First-principles data

MgHfIr2 (space group Fm-3m), in the MgTiIr2 lattice / DFT-r2SCAN / electronic density of states near the Fermi level (within about 0.2 eV) 0.052 states/eV per atom